| Crystal | Symmetry | System | Theory | Result |
|---|---|---|---|---|
| LaYAl2O6 | Imm2 | uniaxial [100] strain of +1.6%, laterally clamped | GGA-PBEsol | energy relative to the unstrained cell 2.818 meV/atom; uniaxial stress, positive in tension 5.722 GPa |
| Gd2CN2O2 | P-3m1 | biaxially strained by +1.5% in the (0001) plane | r²SCAN | computed band gap 3.93 eV |
| L12 Ag3In | - | uniaxially strained by +1.2% along [110] | vdW-DF-cx | density of states within about 0.2 eV of the Fermi level 0.296 states/eV per atom; mean Fermi velocity 12.25 10⁵ m/s; energy relative to the unstrained cell 0.449 meV/atom; uniaxial stress, positive in tension 0.639 GPa |
| HgGa2O2Se2 | P1 | - | SevenNet-l3i5 (machine-learned potential) | lowest optical phonon at the zone centre (negative if imaginary) 49.34 cm⁻¹ |